First-principles data

ordered Hf0.5Zr0.5SSe (Cm), freestanding sheet, 3L by rVV10 -> cleaving energy 0.41 J/m²
BSe (boron monoselenide) (Fmm2), freestanding sheet, 3L by LDA -> cleaving energy 0.12 J/m²
La2PbI2 (R-3m), freestanding sheet, 2L by r2SCAN+rVV10+SOC -> cleaving energy 0.20 J/m²
Hf3PtS4Te4 (P2/m), freestanding sheet, 2L by rVV10 -> cleaving energy 0.36 J/m²
ordered BiSbS1.5Te1.5 (P2/m), freestanding sheet, 3L by HSE06+D3 -> cleaving energy 0.24 J/m²
SnGeSe3 (P-31m), freestanding sheet, 2L by r2SCAN+rVV10 -> cleaving energy 0.32 J/m²
Ga2SeS (Cm), sheet, 1 layer by HSE06+D3 -> cleaving energy 0.19 J/m²
TeSe2 (R-3m), freestanding sheet, 3L by PET-OMat-S+D3(BJ) (machine-learned potential) -> cleaving energy 0.33 J/m²
Sn2PtS6 (R-3), freestanding sheet, 2L by PET-OMat-S+D3(BJ) (machine-learned potential) -> cleaving energy 0.39 J/m²
H2HgNCl (Pmma), freestanding sheet, 2L by r2SCAN+D4+SOC -> cleaving energy 1.64 J/m²
TaSnSSe3 (Pm), freestanding sheet, 1L by optPBE-vdW -> cleaving energy 0.32 J/m²
ordered HfS0.2Se1.8 (Cm), freestanding sheet, 1L by r2SCAN+D3(BJ) -> cleaving energy 0.34 J/m²
NbS2 (niobium disulphide) (R-3m), freestanding sheet, 2L by rev-vdW-DF2 -> cleaving energy 0.40 J/m²
CaSn2O3 (Pnma), sheet, 2 layers by HSE06+D3 -> cleaving energy 0.29 J/m²
NiO2 (nickel dioxide) (P63mc), freestanding sheet, 4L by optPBE-vdW -> cleaving energy 0.39 J/m²
AgPbI3 (Cmc21), freestanding sheet, 2L by r2SCAN+D3(BJ) -> cleaving energy 0.20 J/m²
Bi5SbS3Te6 (Cm), freestanding sheet, 2L by r2SCAN+D3(BJ) -> cleaving energy 0.30 J/m²
ordered TiS0.5Te1.5 (Pm), freestanding sheet, 2L by r2SCAN+D3(BJ) -> cleaving energy 0.40 J/m²
HfS2 (hafnium disulphide) (R-3m), freestanding sheet, 2L by optB88-vdW -> cleaving energy 0.44 J/m²
ScSe5 (Cmcm), freestanding sheet, 2L by rVV10 (remark: doubtful) -> cleaving energy 0.34 J/m²
rhombohedral arsenic tritelluride, freestanding sheet, 1L by rVV10 -> cleaving energy 0.49 J/m²
VSn2Se6 (R-3), freestanding sheet, 1L by rVV10 (remark: not the ground state; doubtful: the cells may differ in a second way, such as a distortion that only some of them made, so their differences needn't come from the stated change) -> cleaving energy 0.47 J/m²
NbMo3S8 (Cm), freestanding sheet, 2L by r2SCAN+D3(BJ) -> cleaving energy 0.52 J/m²
As2O3 (arsenic(III) oxide) (C2), freestanding sheet, 3L by r2SCAN+D3(BJ) -> cleaving energy 0.24 J/m²